First-principles data

formula	case	theory	remark	estimated outward kinetic energy of the ejected AlF₃(OH₂) after a recoil of 10.76 eV [eV]	estimated outward kinetic energy of the ejected AlF₃ after a recoil of 13.73 eV [eV]
reconstructed amorphous Al₂O₃ with OH, plus 5.4 HF per nm²	recoil ejection of AlF2 from the surface, collective outward-normal kick to AlF₂, 2 Al-O and 1 Al-F surface bonds, Al 1.29 Å below the highest atom, 1.11 nm² cell, 0 K	r2SCAN molecular dynamics	not checked against measurements; a learned potential made the glass	0.41	5.57